First-principles data

| crystal | symmetry | case | theory | remark | result |
|---|---|---|---|---|---|
| CMgScY$_{2}$ | P4/mmm, #123 | neutral Y-site vacancy ($\mathrm{V_{Y}}$), 30-atom cell | DFT (PBEsol) | - | density of states within about 0.4 eV of the Fermi level 0.942 states/eV per atom |
| Ba$_{3}$O$_{9}$Ru$_{2}$Zr | P6$_{3}$/mmc, #194 | Ru-site Sb ($\mathrm{Sb_{Ru}}$), 1 in 4 | DFT (r2SCAN) | - | density of states within about 0.4 eV of the Fermi level 0.412 states/eV per atom |
| ordered Y$_{2}$Si$_{0.5}$Ge$_{0.5}$S | I$\bar{4}$m2, #119 | - | WC | - | density of states within about 0.4 eV of the Fermi level 0.268 states/eV per atom |
| Au$_{5}$In | P4/mmm, #123 | Au-site Zn ($\mathrm{Zn_{Au}}$) (next to 9 Au and 1 In), 1 in 20 | DFT (r2SCAN) | - | density of states within about 0.4 eV of the Fermi level 0.326 states/eV per atom |
| AlHf$_{2}$N | R$\bar{3}$m, #166 | neutral interstitial Al ($\mathrm{Al_{i}}$), 28-atom cell | r2SCAN+SOC | - | density of states within about 0.4 eV of the Fermi level 0.407 states/eV per atom |
| Sc2Co7NiAl2 | Pm | far pair | optPBE-vdW | - | density of states within about 0.4 eV of the Fermi level 1.179 states/eV per atom; spin polarisation near the Fermi level -40.84 %; net spin moment of the cell 12.24 μB; largest spin moment on one atom 1.026 μB |
| Co$_{2}$GaTi | Fm$\bar{3}$m, #225 | Ti-site Nb ($\mathrm{Nb_{Ti}}$), 1 in 8 | vdW-DF2 | - | density of states within about 0.4 eV of the Fermi level 0.572 states/eV per atom; spin polarisation near the Fermi level 45.12 %; net spin moment of the cell 8.956 μB; largest spin moment on one atom 0.629 μB |
| Nb6RhAu | Pm-3 | neutral Au vacancy, 32-atom cell | hybrid DFT (HSE06) | - | density of states within about 0.4 eV of the Fermi level 0.728 states/eV per atom |
| Cr3Si-type SiTa$_{3}$ | - | - | WC | - | density of states within about 0.4 eV of the Fermi level 0.941 states/eV per atom |
| Hf2MoPtSi2 | Pmn21 | Zr substituting for Hf (9-fold site), 1 in 8 | r2SCAN+D3(BJ)-ATM | - | density of states within about 0.4 eV of the Fermi level 0.506 states/eV per atom |
| Co$_{2}$Si$_{2}$W | I4/mmm, #139 | - | BEEF-vdW | - | density of states within about 0.4 eV of the Fermi level 0.718 states/eV per atom |
| GaSi$_{3}$Sr$_{4}$ | Pmm2, #25 | - | hybrid DFT (HSE06) | doubtful: the average over energy may be far from the value at the Fermi level itself, and can even change the other way | density of states within about 0.4 eV of the Fermi level 0.257 states/eV per atom |
| CoOsV$_{2}$ | P4/mmm, #123 | - | hybrid DFT (HSE06) | - | density of states within about 0.4 eV of the Fermi level 0.484 states/eV per atom; spin polarisation near the Fermi level 74.23 %; largest spin moment on one atom 1.797 μB |
| Cu$_{3}$SbSe$_{4}$ | I$\bar{4}$2m, #121 | - | DFT-LDA | - | density of states within about 0.4 eV of the Fermi level 0.372 states/eV per atom |
| InNiGe | F-43m | neutral Ni-on-Ge antisite, 24-atom cell | r2SCAN+rVV10 | - | density of states within about 0.4 eV of the Fermi level 0.471 states/eV per atom |
| BiPd$_{5}$Se$_{2}$ | - | Bi-site In ($\mathrm{In_{Bi}}$) in a sheet, 1 in 4 | DFT (r2SCAN) | - | density of states within about 0.4 eV of the Fermi level 0.541 states/eV per atom |